{"formula": "Nb2WB2", "sg": "P4/mbm", "xc": "r2SCAN", "ħω_p (intraband, unscreened) [eV]": 3.55, "minimum unscreened ħω_p over polarizations [eV]": 3.26, "lowest bulk plasmon energy [eV]": 23.21, "solar energy absorption of an opaque layer [%]": 42, "visible transmittance T_vis at a film thickness of 10 nm [%]": 20, "width of the hyperbolic region [eV]": 0.00}
{"formula": "La2Sc2CBi2", "sg": "I4/mmm", "xc": "r2SCAN+rVV10", "ħω_p (intraband, unscreened) [eV]": 2.52, "minimum unscreened ħω_p over polarizations [eV]": 2.27, "lowest bulk plasmon energy [eV]": 13.77, "solar energy absorption of an opaque layer [%]": 59, "visible transmittance T_vis at a film thickness of 10 nm [%]": 38, "width of the hyperbolic region [eV]": 0.00}
{"formula": "BaYPt2P2", "sg": "P-3m1", "xc": "r2SCAN", "ħω_p (intraband, unscreened) [eV]": 3.88, "minimum unscreened ħω_p over polarizations [eV]": 0.65, "lowest bulk plasmon energy [eV]": 13.29, "plasmonic figure of merit −ε′/ε″ at 633 nm": 0.18, "solar energy absorption of an opaque layer [%]": 50, "visible transmittance T_vis at a film thickness of 10 nm [%]": 50}
{"formula": "Y5PS4", "sg": "I4/m", "xc": "r2SCAN", "ħω_p (intraband, unscreened) [eV]": 5.94, "minimum unscreened ħω_p over polarizations [eV]": 5.82, "lowest bulk plasmon energy [eV]": 2.50, "width of the transparency window above the plasmon [eV]": 0.29, "plasmonic figure of merit −ε′/ε″ at 633 nm": 3.1, "solar energy absorption of an opaque layer [%]": 31}
{"formula": "Ba4Hg3In", "sg": "I4/mmm", "xc": "r2SCAN", "ħω_p (intraband, unscreened) [eV]": 3.67, "lowest bulk plasmon energy [eV]": 6.38, "plasmonic figure of merit −ε′/ε″ at 633 nm": 0.69, "solar energy absorption of an opaque layer [%]": 34, "visible transmittance T_vis at a film thickness of 10 nm [%]": 39, "width of the hyperbolic region [eV]": 0.00}
{"formula": "Co6Ge2P", "sg": "P-62m", "xc": "r2SCAN", "ħω_p (intraband, unscreened) [eV]": 2.35, "minimum unscreened ħω_p over polarizations [eV]": 1.81, "lowest bulk plasmon energy [eV]": 20.83, "plasmonic figure of merit −ε′/ε″ at 633 nm": 0.07, "solar energy absorption of an opaque layer [%]": 43, "visible transmittance T_vis at a film thickness of 10 nm [%]": 23}
{"formula": "Ru2GaB2", "sg": "I4/mmm", "xc": "r2SCAN", "ħω_p (intraband, unscreened) [eV]": 4.82, "minimum unscreened ħω_p over polarizations [eV]": 1.49, "lowest bulk plasmon energy [eV]": 1.51, "width of the transparency window above the plasmon [eV]": 0.00, "solar energy absorption of an opaque layer [%]": 50, "visible transmittance T_vis at a film thickness of 10 nm [%]": 28}
{"formula": "Ag2AlSn", "sg": "P4/mmm", "xc": "r2SCAN", "ħω_p (intraband, unscreened) [eV]": 7.29, "minimum unscreened ħω_p over polarizations [eV]": 5.80, "lowest bulk plasmon energy [eV]": 12.64, "plasmonic figure of merit −ε′/ε″ at 633 nm": 0.93, "solar energy absorption of an opaque layer [%]": 23, "visible transmittance T_vis at a film thickness of 10 nm [%]": 15}